Simulation summary

* MnGe5Te6Se in R3m, double counting: fixed, bands: r2scan, kelvin: 600: r2SCAN+DMFT at 600 K with a fixed double counting, paramagnetic, with an assumed rate for phonons (remark: with mostly assumed scattering) dc resistivity ρ at T = 600 K (DMFT) 194 μΩ cm, DFT+DMFT thermopower S(600 K) 23 μV K⁻¹
* CoNiAs4 in P2_1/c, double counting: fixed, bands: r2scan, kelvin: 600: r2SCAN+DMFT at 600 K with a fixed double counting, paramagnetic, with an assumed rate for phonons (remark: with mostly assumed scattering) dc resistivity ρ at T = 600 K (DMFT) 66 μΩ cm, DFT+DMFT thermopower S(600 K) -8 μV K⁻¹
* V3O4 in I4_132, double counting: following, bands: r2scan, kelvin: 600: r2SCAN+DMFT at 600 K, paramagnetic, with an assumed rate for phonons dc resistivity ρ at T = 600 K (DMFT) 467 μΩ cm, DFT+DMFT thermopower S(600 K) 32 μV K⁻¹
* Ho7FeNi8Sb8 in F-43m, double counting: fixed, bands: r2scan, kelvin: 600: r2SCAN+DMFT at 600 K with a fixed double counting, paramagnetic, with an assumed rate for phonons dc resistivity ρ at T = 600 K (DMFT) 1279 μΩ cm, DFT+DMFT thermopower S(600 K) 53 μV K⁻¹
* rutile CrO2 in P42/mnm, double counting: following, bands: r2scan, kelvin: 600: r2SCAN+DMFT at 600 K, paramagnetic, with an assumed rate for phonons dc resistivity ρ at T = 600 K (DMFT) 539 μΩ cm, DFT+DMFT thermopower S(600 K) 13 μV K⁻¹
* FeZn3 in P6_3/mmc, double counting: fixed, bands: r2scan, kelvin: 600: r2SCAN+DMFT at 600 K with a fixed double counting, paramagnetic, with an assumed rate for phonons dc resistivity ρ at T = 600 K (DMFT) 119 μΩ cm
* zinc-blende CoN: r2SCAN+DMFT at 600 K, paramagnetic, with an assumed rate for phonons (remark: with mostly assumed scattering) dc resistivity ρ at T = 600 K (DMFT) 15 μΩ cm, DFT+DMFT thermopower S(600 K) -17 μV K⁻¹
* FeNiB2 in I4_1md, double counting: fixed, bands: r2scan, kelvin: 600: r2SCAN+DMFT at 600 K with a fixed double counting, paramagnetic, with an assumed rate for phonons dc resistivity ρ at T = 600 K (DMFT) 154 μΩ cm